According to DFT (r2SCAN), Nb2Co2Ga [P4/mbm] has a volume-normalized absorption cross section of a small nanosphere in water (400–700 nm) of 8.7 μm²/μm³ and a volume-normalized absorption cross section of a small nanosphere in water (700–1350 nm) of 3.2 μm²/μm³.
According to DFT (r2SCAN), La2Rh2Pd4B [P4/mmm] has a volume-normalized absorption cross section of a small nanosphere in water (400–700 nm) of 11 μm²/μm³ and a volume-normalized absorption cross section of a small nanosphere in water (700–1350 nm) of 2.6 μm²/μm³.
According to DFT (r2SCAN), Rh5IrZn4 [P4/mmm] has a volume-normalized absorption cross section of a small nanosphere in water (400–700 nm) of 15 μm²/μm³ and a volume-normalized absorption cross section of a small nanosphere in water (700–1350 nm) of 3.5 μm²/μm³.
At the DFT (r2SCAN) level, HfNbSb [Pmmn] shows a volume-normalized absorption cross section of a small nanosphere in water (400–700 nm) of 12 μm²/μm³ and a volume-normalized absorption cross section of a small nanosphere in water (700–1350 nm) of 4.9 μm²/μm³.
According to DFT (r2SCAN), VNi4Pt [F-43m] has a volume-normalized absorption cross section of a small nanosphere in water (400–700 nm) of 11 μm²/μm³ and a volume-normalized absorption cross section of a small nanosphere in water (700–1350 nm) of 2.5 μm²/μm³.
According to DFT (r2SCAN), Ba4Pd2O [I4/mmm] has a volume-normalized absorption cross section of a small nanosphere in water (400–700 nm) of 23 μm²/μm³ and a volume-normalized absorption cross section of a small nanosphere in water (700–1350 nm) of 14 μm²/μm³.
At the DFT (r2SCAN) level, Hf4Ru5Ga [P4/mmm] shows a volume-normalized absorption cross section of a small nanosphere in water (400–700 nm) of 9.2 μm²/μm³ and a volume-normalized absorption cross section of a small nanosphere in water (700–1350 nm) of 4.0 μm²/μm³.
At the DFT (r2SCAN) level, SrMnCoP2 [I-4m2] shows a volume-normalized absorption cross section of a small nanosphere in water (400–700 nm) of 18 μm²/μm³ and a volume-normalized absorption cross section of a small nanosphere in water (700–1350 nm) of 6.9 μm²/μm³.
At the DFT (r2SCAN) level, Th2OsZn [P2_1/m] shows a volume-normalized absorption cross section of a small nanosphere in water (400–700 nm) of 14 μm²/μm³ and a volume-normalized absorption cross section of a small nanosphere in water (700–1350 nm) of 4.4 μm²/μm³.
According to DFT (r2SCAN), Pt3GaSi2 [P2_1/m] has a volume-normalized absorption cross section of a small nanosphere in water (400–700 nm) of 14 μm²/μm³ and a volume-normalized absorption cross section of a small nanosphere in water (700–1350 nm) of 5.5 μm²/μm³.
At the DFT (r2SCAN) level, Mg2Ag3Sn [P2/m] shows a volume-normalized absorption cross section of a small nanosphere in water (400–700 nm) of 10 μm²/μm³ and a volume-normalized absorption cross section of a small nanosphere in water (700–1350 nm) of 3.1 μm²/μm³.
According to DFT (r2SCAN), Co3RuAl4 [P4/mmm] has a volume-normalized absorption cross section of a small nanosphere in water (400–700 nm) of 20 μm²/μm³ and a volume-normalized absorption cross section of a small nanosphere in water (700–1350 nm) of 6.8 μm²/μm³.
According to DFT (r2SCAN), ScTi2 [Cmcm] has a volume-normalized absorption cross section of a small nanosphere in water (400–700 nm) of 13 μm²/μm³ and a volume-normalized absorption cross section of a small nanosphere in water (700–1350 nm) of 4.1 μm²/μm³.
At the DFT (r2SCAN) level, Cu6Au2Ga [C2/m] shows a volume-normalized absorption cross section of a small nanosphere in water (400–700 nm) of 21 μm²/μm³ and a volume-normalized absorption cross section of a small nanosphere in water (700–1350 nm) of 2.6 μm²/μm³.
According to DFT (r2SCAN), MgIrPdAl [F-43m] has a volume-normalized absorption cross section of a small nanosphere in water (400–700 nm) of 24 μm²/μm³ and a volume-normalized absorption cross section of a small nanosphere in water (700–1350 nm) of 4.9 μm²/μm³.
According to DFT (r2SCAN), Hf3ZnO [Cmcm] has a volume-normalized absorption cross section of a small nanosphere in water (400–700 nm) of 16 μm²/μm³ and a volume-normalized absorption cross section of a small nanosphere in water (700–1350 nm) of 6.5 μm²/μm³.